Calculated properties

Crystal  Symmetry  Case  Method  Remark  Result
Mg at the symmetric Σ9 (114)[1-10] tilt GB in Rh (fcc)  -  substitutional solute on the Rh site, 3.26 atoms nm⁻²  PBEsol + Landauer transport  the same calculation in r2SCAN missed its lab check on pure metals' clean boundaries; may not be converged  RA_doped − RA_clean 0.198 fΩ m²; resistance-area product 0.616 fΩ m²; mean reflection coefficient for electrons 59.2 %; Landauer–Büttiker conductance per unit area 0.9608 ×10¹⁵ S/m²
titanium  P6_3/mmc  free-standing [0001] nanowire (d = 0.44 nm), 4 atoms/cell  RPBE on rescaled r²SCAN geometries  not checked against measurements  energy ΔE above the bulk crystalline phase (T = 0 K) 2.037 eV atom⁻¹; excess energy per unit nominal surface area at 0 K 2.01 J m⁻²
threefold-coordinated Si atom with one dangling bond and three C neighbours, near the interface between Al2O3 and 4H-SiC(0001)  -  0.8 Å into the 4H-SiC from interface 1, the Si face, (0001), of 4H-SiC against Al2O3, total charge 0, reaction: Si• + NH3 → Si-NH2 + H  HSE  one path at one site in one model; an end point may not be fully relaxed; the climb out of an intermediate well exceeds this barrier; more than one step, with one saddle converged; not checked against measurements  backward barrier 1.16 eV
clean diamond C(100)(2×1), symmetric-dimer reconstruction  -  C atom (bonded to H and 2 C, and to C of the surface) of intact adsorbed acetylacetone (enol), surface coverage 0.99 nm⁻²  r²SCAN on r²SCAN+rVV10 geometries  at best metastable, as a reacted form is lower  ground-state partial charge on C from Bader analysis 0.01 e; final-state Bader charge of C, including the core-hole charge -0.92 e; adsorbate's uptake of Bader electrons in response to core ionisation (overstates the charge transfer) 0.73
reaction W((CH3)3CN)2(N(CH3)2)2(g) + 5/2 SiH3Cl(g) → WSi2(s) + 2 CH3C(CH2)CH3(g) + 2 CH3NCH2(g) + 1/2 SiCl2(g) + 2 H2(g) + 3/2 HCl(g) + 2 NH3(g)  -  -  RPBE//rev-vdW-DF2  this method missed its lab check, putting depositions too far uphill  reaction energy from total electronic energies 2.12 eV; Gibbs free energy change at 200 °C for gaseous reactants and products each at 1 bar -2.58 eV; Gibbs free energy change at 300 °C for gaseous reactants and products each at 1 bar -3.49 eV; Gibbs free energy change at 400 °C for gaseous reactants and products each at 1 bar -4.41 eV
supported Ta_6 cluster on NH2- and NH-covered β-Si3N4(10-10) (4.5 and 4.5 per nm², respectively)  -  putative global minimum, unreacted with the surface  rev-vdW-DF2  the same calculation in r2SCAN+rVV10 missed its lab check; rests on an intact structure that is metastable against reacting with the surface  E_b/n relative to isolated adatoms (positive = attractive) 3.78 eV; energy per atom relative to the bulk metal 2.66 eV; per-atom atomisation energy of the adsorbed cluster into gas-phase atoms, leaving the clean slab 5.60 eV; energy required to break up into separate 4- and 2-atom clusters on the surface 5.93 eV; energy required to break up into separate 3- and 3-atom clusters on the surface 5.57 eV
aqueous cleavage of the Si-Si bond of SiH-Si at a corner of a ten-atom cage cut from silicon and capped with H, as on a (111) face (a cluster model of silicon) by HF with H3O⁺  -  reactants plus 3 explicit H2O, preformed etchant complex conc. 1 M, direct non-adduct route  r²SCAN-D4/SMD//B3LYP-D4  this method missed its lab check  largest free energy barrier at 25 °C measured from the reactants or any preceding minimum 158.4 kJ mol⁻¹; base-10 logarithm of the per-bond Eyring rate in s⁻¹ at 25 °C and a pre-associated etchant concentration of 1 mol L⁻¹ -15.0
Ti substituting for Mo in an isolated 2H-MoS2 monolayer biaxially stretched by 4%  -  -  HSE  a lower bound, as the guest's own compounds aren't counted; not checked against measurements  E_f(q = 0), Mo-rich, μ_Ti = μ(hcp Ti) -0.72 eV; E_f(q = 0), S-rich, μ_Ti = μ(hcp Ti) -3.49 eV
one additional C atom incorporated in an amorphous Ru80P20 matrix  -  mean across supercells, quantum tunneling not included  r²SCAN + harmonic transition-state theory  not checked against measurements; for H in metallic glasses such barriers are mostly above the measured ones; a learned potential made the glass; may be off by several orders of magnitude  decadic logarithm of the 25 °C diffusion constant in m²/s -30.1; decadic logarithm of the 100 °C diffusion constant in m²/s -25.4; decadic logarithm of the 400 °C diffusion constant in m²/s -17.0
reaction Ni(CH2CHCH2)(Cp)* → Ni(Cp)* + CH2CHCH2* on Si-terminated NiSi2(111) precovered with 5.2 CH2CHCH2 per nm²  -  1.15 nm² surface supercell  r²SCAN+rVV10//rev-vdW-DF2  the same calculation in rev-vdW-DF2 missed its lab check on clean surfaces' barriers; the barrier may be too high, as the path starts above the reactants' lowest state; counts from the reactant's rearranged layer; the top may be too high, as its layer is in a higher form than the reactant's; the search may have missed a lower arrangement of the layer; the path may rise further; a lower path may have been missed; only an estimate, as no saddle converged  apparent activation barrier, referenced to the gas-phase reactant 3.24 eV
acid hydrolysis of the Ge–O bond in the SiGe cluster model Ge(SiH3)3-OH by aqueous H3O⁺  -  3 extra explicit H2O, [etchant] = 1 M, associative pathway  ωB97M-V/C-PCM//B3LYP-D4  this method missed its lab check; the change with temperature is unreliable  base-10 logarithm of the per-bond Eyring rate in s⁻¹ at 80 °C and an etchant concentration of 1 mol L⁻¹ 6.2; base-10 logarithm of the per-bond Eyring rate in s⁻¹ at 160 °C and an etchant concentration of 1 mol L⁻¹ 5.7
substrate-free Hf0.5Zr0.5O2 film with a thickness of 8 cation layers, cut parallel to the (011) plane of the polar Pca21 crystal  -  spontaneous polarization along c, Hf and Zr on alternating atomic planes, positive surface decorated with Cl⁻ and negative surface with H⁺, each at 1 per 37 Å²  r²SCAN on r²SCAN+rVV10 geometries  not checked against measurements; the bare film is only metastable  E(products) − E(reactants) per pair of charges put on the faces when the bare slab takes up HCl -3.207 eV